| Compound | Case | Theory | Remark | Result |
|---|---|---|---|---|
| reaction Rh(EtCp)(cod)* + H* → Rh(cod)* + EtCpH* on Rh(211) | EtCpH: 1-ethylcyclopentadiene, cod: 1,5-cyclooctadiene | harmonic transition-state theory on rev-vdW-DF2 | this method missed its lab check on barriers; an adsorbate's ring lies on the surface, and has nearly left its metal; the saddle is only one stage's, and another may be higher; a lower path, on which other bonds change too, may exist; the barrier may be far too high, as the path may not begin at the reactant's lowest pose; DFT didn't follow the whole path | log10 k_fwd (s⁻¹ per site, unit coverages) at 200 °C 1.5; log10 k_fwd (s⁻¹ per site, unit coverages) at 300 °C 3.5; log10 k_fwd (s⁻¹ per site, unit coverages) at 400 °C 4.9 |
| the reaction CH3CH2I* → CH2CH2I* + H* on Mo(110) precovered with 1.7 C6H6 per nm² | 1.75 nm² cell | harmonic transition-state theory on r²SCAN+rVV10//rev-vdW-DF2 | the same calculation in rev-vdW-DF2 missed its lab check on clean surfaces' barriers; the saddle is mainly another motion than the bond's breaking; may be too fast, as any rise to the separated fragments isn't counted; a reactant or product has no intact minimum; further bonds break past the saddle | log10 of the forward rate constant in s⁻¹ at 200 °C 13.0; log10 of the forward rate constant in s⁻¹ at 300 °C 13.1; log10 of the forward rate constant in s⁻¹ at 400 °C 13.1 |
| the reaction HCOOH* → HCO* + OH* on Ru(0001) precovered with 1.3 chd per nm² | 1.59 nm² cell, chd: 1,3-cyclohexadiene | harmonic transition-state theory on optB88-vdW//rev-vdW-DF2 | the same calculation in rev-vdW-DF2 missed its lab check on clean surfaces' barriers; the search may have missed a lower arrangement of the layer | log10 of the forward rate constant in s⁻¹ at 200 °C 10.9; log10 of the forward rate constant in s⁻¹ at 300 °C 11.1; log10 of the forward rate constant in s⁻¹ at 400 °C 11.3 |
| the reaction IrCl(CO)3* + Si* → Ir(CO)3* + SiCl* on Ir(111) precovered with 7.8 Si per nm² | 1.03 nm² cell | harmonic transition-state theory on RPBE//rev-vdW-DF2 | a bond is so stretched that an adsorbate may be little more than its pieces; it may split as it lands; the barrier may be far too high, as the path may not begin at the reactant's lowest pose; only an estimate, as no saddle converged; may be too fast, as any rise to the separated fragments isn't counted | log10 k_fwd (s⁻¹ per site, unit coverages) at 200 °C 3.2; log10 k_fwd (s⁻¹ per site, unit coverages) at 300 °C 4.8; log10 k_fwd (s⁻¹ per site, unit coverages) at 400 °C 6.0 |
| Al(N(CH3)2)Cl2* → Al(N(CH3)2)Cl* + Cl* on the Al/Ru-terminated RuAl(110) surface | - | harmonic transition-state theory on r²SCAN+rVV10//rev-vdW-DF2 | the same calculation in rev-vdW-DF2 missed its lab check on barriers; the slab's lower magnetic state isn't used | log10 of the forward rate constant in s⁻¹ at 200 °C 9.3; log10 of the forward rate constant in s⁻¹ at 300 °C 10.0; log10 of the forward rate constant in s⁻¹ at 400 °C 10.4; log10 k_b (s⁻¹ per site, unit coverages) at 300 °C 11.7; log10 of the reaction probability per incident gas molecule at 300 °C 0.0 |
| surface reaction SiH3N(C(CH3)(NCH(CH3)2))(CH(CH3)2)(ads) → SiH2N(C(CH3)(NCH(CH3)2))(CH(CH3)2)(ads) + H(ads) on Cu(111) | - | harmonic transition-state theory on optB88-vdW//rev-vdW-DF2 | the same calculation in rev-vdW-DF2 missed its lab check on barriers; a lower, chelated state may have been missed | log10 of the forward rate constant in s⁻¹ at 200 °C 13.0; log10 of the forward rate constant in s⁻¹ at 300 °C 13.0; log10 of the forward rate constant in s⁻¹ at 400 °C 13.1 |
| dissociation of adsorbed SiH3N(CH3)2 into adsorbed SiH2N(CH3)2 and adsorbed H on the Si-terminated (011) surface of PtSi (b < a < c setting) precovered with 6.3 Cl per nm² | 1.58 nm² cell | harmonic transition-state theory on r²SCAN+rVV10//rev-vdW-DF2 | the same calculation in rev-vdW-DF2 missed its lab check on clean surfaces' barriers; may be too fast, as any rise to the separated fragments isn't counted | log10 of the forward rate constant in s⁻¹ at 200 °C 0.6; log10 of the forward rate constant in s⁻¹ at 300 °C 2.3; log10 of the forward rate constant in s⁻¹ at 400 °C 3.5; log10 γ (reaction probability per gas-phase collision with the surface, no blocking by the layer, 300 °C) -11.3 |
| the reaction Ni(tmeda)Cl2* → Ni(CH3N(CH2)CH2CH2N(CH3)CH3)Cl2* + H* on Al-terminated Ni2Al3(10-11) | tmeda: tetramethylethylenediamine | harmonic transition-state theory on rev-vdW-DF2 | this method missed its lab check on barriers; it probably has a faster way to split | log10 of the forward rate constant in s⁻¹ at 200 °C 0.2; log10 of the forward rate constant in s⁻¹ at 300 °C 2.4; log10 of the forward rate constant in s⁻¹ at 400 °C 3.9; log10 k_b (s⁻¹ per site, unit coverages) at 300 °C -1.0; log10 of the reaction probability per incident gas molecule at 300 °C 0.0 |
| elementary step Si2H6* + I* → SiH3SiH2* + HI* on HfSi(210) with Si termination (b < c < a setting) | - | harmonic transition-state theory on RPBE//rev-vdW-DF2 | an adsorbate has partly split; the barrier may be too low, as DFT didn't follow the whole path; the barrier may be far too high, as the path may not begin at the reactant's lowest pose | log10 k_fwd (s⁻¹ per site, unit coverages) at 200 °C -4.3; log10 k_fwd (s⁻¹ per site, unit coverages) at 300 °C -1.0; log10 k_fwd (s⁻¹ per site, unit coverages) at 400 °C 1.3; log10 k_b (s⁻¹ per site, unit coverages) at 300 °C 7.9 |
| the reaction CH3C(CH)NC(CH2)NC(CH2)CH2* → CH3C(C)NC(CH2)NC(CH2)CH2* + H* on Al/Cu-terminated η2-CuAl(001) (axes b < c < a) | - | harmonic transition-state theory on r²SCAN+rVV10//rev-vdW-DF2 | the same calculation in rev-vdW-DF2 missed its lab check on barriers | log10 of the forward rate constant in s⁻¹ at 200 °C -1.1; log10 of the forward rate constant in s⁻¹ at 300 °C 1.4; log10 of the forward rate constant in s⁻¹ at 400 °C 3.1; log10 k_b (s⁻¹ per site, unit coverages) at 300 °C 4.5 |
| splitting of surface-bound SiH3CH3 into surface-bound SiH2CH3 and one hydrogen adatom on the silicon/titanium-terminated (131) face of C54 TiSi2 (a-axis shortest, c-axis longest) | - | harmonic transition-state theory on RPBE//rev-vdW-DF2 | - | log10 of the forward rate constant in s⁻¹ at 200 °C 12.1; log10 of the forward rate constant in s⁻¹ at 300 °C 12.2; log10 of the forward rate constant in s⁻¹ at 400 °C 12.2; log10 k_b (s⁻¹ per site, unit coverages) at 300 °C 7.2; log10 of the reaction probability per incident gas molecule at 300 °C -1.1 |
| H transfer to the surface (SiH3Cl* → SiH2Cl* + H*) on the Si-terminated (112) slab of tetragonal WSi2 with a preadsorbed F layer of 16.9 atoms nm⁻² | 1.24 nm² cell | harmonic transition-state theory on r²SCAN+rVV10//rev-vdW-DF2 | the same calculation in rev-vdW-DF2 missed its lab check on clean surfaces' barriers; the surface itself rearranges; the layer has a lower arrangement that the search missed; the barrier may be too high, as the path starts above the reactants' lowest state; the layer rearranges into a higher form than its reference, and a lower one may exist; may include a further rebuilding of the surface | log10 of the forward rate constant in s⁻¹ at 200 °C -14.5; log10 of the forward rate constant in s⁻¹ at 300 °C -10.1; log10 of the forward rate constant in s⁻¹ at 400 °C -6.9 |